hydroxylated α-Al$_2$O$_3$(0001) surface with 15.3 bridging OH groups per nm², C atom (in a molecule with no bond to the surface; bonded to H, 2 C and Ru; one of 5 alike) of intact adsorbed (2,4-dimethylpentadienyl)(ethylcyclopentadienyl)ruthenium, surface concentration Γ = 0.73 nm⁻²; PBEsol ΔSCF on r²SCAN+rVV10 geometries (remark: its lab check passed, but had no case like this); E$_B$(C 1s) (adsorbate-free surface E$_{vac}$ = 0, calibrated to one experimental line) 289.11 eV
reaction Ir(acac)(CO)2* + O* → Ir(acac)(CO)* + CO2* on Ir(111) precovered with 7.4 O per nm², 1.61 nm² cell, acac: acetylacetonate; optB88-vdW//rev-vdW-DF2 (remark: the same calculation in rev-vdW-DF2 missed its lab check on clean surfaces' barriers; the barrier may be too low, as DFT didn't follow the whole path); activation barrier from reactants adsorbed at infinite separation 1.62 eV
diamond (Fd-3m) with As on 0.781% of the C sites (1.4×10²¹ cm⁻³), periodic array of neutral dopants, at the undoped r2SCAN lattice, no spin-orbit coupling; DFT (r2SCAN) (remark: not checked against measurements); E$_F$ − E$_C$ 0.270 eV
the gas-phase dissociation Co(vtms)(CO)2(NO) → Co(vtms)(CO)2 + NO, vtms: vinyltrimethylsilane; B2GP-PLYP-D3(BJ)//ωB97X-D3(BJ) (remark: not checked against measurements; spin-contaminated); bond dissociation energy D_0 1.14 eV
monoclinic hafnium dioxide, substitutional Nb on the Hf site paired with substitutional Ca on the Hf site, charge 0, spin 1/2, about C1 symmetry, nucleus: O with 3 Hf at 2.04 to 2.19 Å, 2.79 Å from the atom with the most spin; DD-PBE0 on HSE06 geometries (remark: this charge is never the stable one; the sign means little, as η is near 1); oxygen-17 quadrupole coupling constant (QCC) 1.36 MHz
molybdenum monocarbide (MoC) in P$\bar{6}$m2, gold impurity atoms dissolved, rich limits from the elemental reference phases or the onset of spontaneous vacancy formation, neglecting secondary compound phases; RPBE on r²SCAN geometries (remark: not checked against measurements); equilibrium activation energy for diffusion by the interstitial mechanism, relative to its most stable site (Mo-rich limit) 8.58 eV; equilibrium activation energy for diffusion by the interstitial mechanism, relative to its most stable site (C-rich limit) 8.95 eV
GaN(10-10), with one F on each top Ga and one H on each top N, C atom (in C8H25HfN4; bonded to 3 H and N; one of 8 alike) of reacted Hf(NMe2)4 (turned into C8H25HfN4 (with H from the slab, on F)), surface concentration Γ = 1.01 nm⁻²; PBEsol ΔSCF on r²SCAN+rVV10 geometries (remark: its lab check passed, but had no case like this; other products may be lower); E$_B$(C 1s) (adsorbate-free surface E$_{vac}$ = 0, calibrated to one experimental line) 291.27 eV
amorphous In2O3, hydroxyl's O at interstitial H (charge -1; with two electrons trapped on metals); HSE06 on r²SCAN geometries (remark: such values missed their lab check; a learned potential made the glass; most sites may ionize in a larger cell; some sites aren't minima in HSE06; most sites include a lasting rearrangement of the glass; most sites are probably less stable than at charge +1); ¹⁷O C_Q magnitude (mean of 35 sites) 5.07 MHz; minimum magnitude of the ¹⁷O quadrupolar coupling constant C_Q over 35 sites 2.75 MHz; max abs(C_Q) of ¹⁷O over 35 sites 6.87 MHz; variability (1 SD) in the magnitude of the ¹⁷O QCC (C_Q) across 35 sites 1.16 MHz; mean ¹⁷O abs(C_Q), 4 sites bonded to 2 In 5.93 MHz; mean ¹⁷O abs(C_Q), 30 sites bonded to 3 In 5.00 MHz
elementary step PFO* + * → PO* + F* on Rh(100); rev-vdW-DF2 (remark: this method missed its lab check); activation energy from the adsorbed reactant 1.04 eV
unsupported 6-cation-layer Hf$_{0.5}$Zr$_{0.5}$O$_2$ (101) slab cleaved from the tetragonal P42/nmc phase, hkl for a, b, c = 3.6, 3.6, 5.2 Å, Hf and Zr on alternating planes, no adsorbates, 2 Nd_Hf and 1 V_O in each 45 Å² surface cell, dopants in cation layer 1; r²SCAN+rVV10 (remark: this method missed its lab check; the doped film is only metastable; includes the doped film's leaving its phase with the dopants in the middle); E$_{seg}$ (vs. film center, < 0 favorable) -0.594 eV per Nd
amorphous 4:1:1 indium-gallium-zinc oxide, O atom (bonded to 1 In and 3 Zn; 2.76 Å from the defect) at an O vacancy (charge 0; the missing O was bonded to 3 In and 2 Zn; nearest metals In at 1.5 Å, In at 2.3 Å, In at 2.4 Å, Zn at 2.4 Å and Zn at 2.5 Å); DFT (r2SCAN) (remark: such values missed their lab check; a learned potential made the glass); ¹⁷O quadrupolar coupling constant C_Q 2.50 MHz; η (EFG) 0.38
SiH(CH$_3$)$_3$ adsorbate on Pt(111); detailed balance with unit sticking on rev-vdW-DF2 (remark: this method missed its lab check on binding energies); log10 of the desorption rate constant in s⁻¹ at 200 °C 9.9; log10 of the desorption rate constant in s⁻¹ at 300 °C 10.8; log10 of the desorption rate constant in s⁻¹ at 400 °C 11.4
amorphous 1:1:4 indium-gallium-zinc oxide, O atom (bonded to 1 In and 3 Zn; 2.47 Å from the defect) at interstitial H (charge +1; as a hydroxyl; nearest metals Zn at 2.4 Å, Zn at 2.4 Å, Zn at 2.5 Å, Zn at 2.7 Å and In at 2.7 Å); LAK on r²SCAN geometries (remark: such values missed their lab check; a learned potential made the glass); ¹⁷O quadrupolar coupling constant C_Q 3.73 MHz
Janus monolayer Sn$_2$SSe of SnS type with Sn–S in the top sublayer and Sn–Se in the bottom sublayer, high-symmetry nonpolar form, relaxed lattice; DFT (PBEsol) (remark: not checked against measurements); total energy with respect to the polar structure 9.82 meV per 4-atom cell
the reaction SiH3Cl* → SiH2Cl* + H* on Si-terminated MnP-type RhSi(011) (axes b < a < c) precovered with 10.1 F per nm², 1.58 nm² cell; r²SCAN+rVV10//rev-vdW-DF2 (remark: the same calculation in rev-vdW-DF2 missed its lab check on clean surfaces' barriers; the layer has a lower arrangement that the search missed; the saddle has no imaginary mode on a rigid slab; the surface itself rearranges; counts from the reactant's rearranged layer; may include a further rebuilding of the surface; any barrier to entering the layer is left out; the saddle is mainly another motion than the bond's breaking); transition-state energy referenced to the vapour-phase reactant -0.55 eV
titanium trialuminide (TiAl$_3$) in I4/mmm, D0₂₂, (001)[010] shear, other stress components relaxed; DFT (PBEsol); true shear stress at a shear strain of 21% 15.5 GPa; true shear stress at a shear strain of 22.8% 15.8 GPa; true shear stress at a shear strain of 23.6% 15.5 GPa